* hexagonal WN(10-10)/trigonal Ta2C(01-11): r2SCAN+rVV10 work of separation (WoS) 3.43 J m-2, shortest nearest-neighbor distance across the interface 2.05 Å, contact potential 0.629 eV
* Re(0001) on SrHfO3(001) (orthorhombic perovskite structure): r2SCAN+rVV10 vertical distance across the interface 1.62 Å
* cubic NaCl(100)/hexagonal MoSe2(0001): r2SCAN+rVV10 work of separation (WoS) 0.239 J m-2, shortest nearest-neighbor distance across the interface 3.62 Å, dipole-induced potential shift at the interface -0.0780 eV
* face-centered cubic Au(111)/orthorhombic AlGaN2(010) [wurtzite (10-10)]: r2SCAN+rVV10 shortest nearest-neighbor distance across the interface 2.18 Å, dipole-induced potential shift at the interface 0.540 eV
* tetragonal NaCuTa2O6 in P42/nmc: r2SCAN modulus of rigidity 100 GPa, Young's modulus 255 GPa
* cubic CaTe(100)/tetragonal SrS2(112) stack, fit 3: r2SCAN+rVV10 with HSE06 band edges ΔEv (CaTe relative to SrS2) 0.454 eV, ΔEc (CaTe relative to SrS2) 0.103 eV
* Fd-3m Ge(110) on P213 OsSi(110): r2SCAN+rVV10 with HSE06 band edges ΔEv (Ge relative to OsSi) 0.136 eV, ΔEc (Ge relative to OsSi) 0.0128 eV
* Cu on ZnTe(110): r2SCAN areal energy density of the interface 1.07 J m-2